r2SCAN+rVV10//rev-vdW-DF2 gives the dissociation of adsorbed RuO(Me-amd) into adsorbed RuO and adsorbed Me-amd on Ru(10-11) (Me-amd: N,N'-dimethylacetamidinate) (remark: the same calculation in rev-vdW-DF2 missed its lab check) an activation barrier relative to the adsorbed reactant of 0.65 eV.
r2SCAN+rVV10//rev-vdW-DF2 predicts that the reaction Al(hfac)Cl* → Al(hfac)* + Cl* on Al-terminated θ-CuAl2(001) (hfac: hexafluoroacetylacetonate) (remark: the same calculation in rev-vdW-DF2 missed its lab check) has an activation barrier relative to the adsorbed reactant of 1.09 eV.
RPBE//rev-vdW-DF2 predicts that the reaction cyclo[CH(SiH)CHCHCHCH]* → (Cp)* + SiH* on Ni-terminated δ-Ni2Si(100) (axes b < a < c) has an activation barrier relative to the adsorbed reactant of 0.61 eV.
optB88-vdW//rev-vdW-DF2 predicts that the reaction CH3CCH* → CH3CC* + H* on Al/Rh-terminated RhAl(110) (remark: the same calculation in rev-vdW-DF2 missed its lab check) has an activation barrier relative to the adsorbed reactant of 1.40 eV and a transition-state level on the energy profile, with the gas-phase reactant as zero of -0.80 eV.
rev-vdW-DF2 gives the reaction CNH* → CN* + H* on Al/Ni-terminated NiAl(110) precovered with 6.4 CN per nm² (0.94 nm² cell) (remark: this method missed its lab check on clean surfaces' barriers; the layer rearranges into a higher form than its reference, and a lower one may exist) an activation barrier relative to the adsorbed reactant of 1.55 eV, a reverse barrier referenced to the products adsorbed separately of 1.23 eV and a TS energy shift, covered minus clean surface, gas-referenced of 1.27 eV.
r2SCAN+rVV10//rev-vdW-DF2 gives H loss from cyclo[C(CH2CH3)CH2CH2CH2CH2]* to the surface, giving cyclo[C(CH2CH3)CH2CH2CH2CH]* + H*, on Ir(111) (remark: the same calculation in rev-vdW-DF2 missed its lab check) an activation barrier relative to the adsorbed reactant of 0.27 eV.
r2SCAN+rVV10//rev-vdW-DF2 predicts that the dissociation of Al(N(CH3)2)3F* into Al(N(CH3)2)2F* and N(CH3)2* on Al-terminated Al3Ti(110) (remark: the same calculation in rev-vdW-DF2 missed its lab check) has an activation barrier relative to the adsorbed reactant of 0.46 eV.
r2SCAN+rVV10//rev-vdW-DF2 predicts that SiH2F(a) → SiHF(a) + H(a) on the Si-terminated (112) face of the tetragonal polymorph of WSi2 (remark: the same calculation in rev-vdW-DF2 missed its lab check) has an activation barrier relative to the adsorbed reactant of 0.58 eV.
r2SCAN+rVV10//rev-vdW-DF2 gives IrI_ad → Ir_ad + I_ad on IrAl (110) (Al/Ir termination) (remark: the same calculation in rev-vdW-DF2 missed its lab check) an activation barrier relative to the adsorbed reactant of 0.33 eV.
RPBE//rev-vdW-DF2 gives the reaction SiCH3* → CH3* + Si* on Si-terminated C49-TiSi2(021) (axes a < c < b) an activation barrier relative to the adsorbed reactant of 1.60 eV.
RPBE//rev-vdW-DF2 gives Al(C2H5)Br2(ads) → AlBr2(ads) + C2H5(ads) on Al3Ta(110) with Al termination (remark: the saddle is mainly another motion than the bond's breaking) an activation barrier relative to the adsorbed reactant of 0.70 eV and a transition-state level on the energy profile, with the gas-phase reactant as zero of -0.47 eV.
RPBE//rev-vdW-DF2 predicts that the dissociation of adsorbed COH into adsorbed CO and H on Ni/Si-terminated NiSi(010) (b < a < c setting) has an activation barrier relative to the adsorbed reactant of 0.62 eV.